DFT results

At the DFT-r2SCAN level, an O atom (bonded to 1 In, 1 Ga and 1 Zn; 2.96 Å from the defect) at an O vacancy holding one H (charge -1; as H on metal; the missing O was bonded to 1 In and 2 Zn; nearest metals Zn at 1.9 Å, In at 2.4 Å, Zn at 2.8 Å, Ga at 3.2 Å and Ga at 3.4 Å) in low-density amorphous InGaZnO4 (5.24 g/cm³) (remark: not checked against measurements; a learned potential made the glass; metals trap two of the electrons, and in HSE06 such forms are almost never as stable as charge +1; without the cell's charged background, about 0.2 eV higher per unit of positive charge; with the core hole its sign may differ) shows an initial-state O 1s binding-energy shift (relative to its element's mean in the defect-free film) of -0.26 eV and an initial-state O 1s binding-energy shift (relative to the same atom without the defect) of -0.20 eV.